Simulation summary

RPBE//rev-vdW-DF2 run on SiH3SiH2 on N(CH3)2/Mo(110) at a precoverage of 4.5 N(CH3)2/nm², 1.12 nm² surface supercell (remark: the same calculation in rev-vdW-DF2 missed its lab check on clean surfaces; the layer rearranges into a higher form than its reference, and a lower one may exist; an adsorbed state may be short-lived) finished: reaction energy of formation from gaseous SiH4 and gaseous H2 = -0.13 eV, ΔΔE_ads vs. clean surface (positive = weaker binding) = 1.47 eV
rev-vdW-DF2 run on CH3CC_ads on nickel (111) (remark: this method missed its lab check) finished: reaction energy of formation from gaseous CH4 and gaseous H2 = 2.93 eV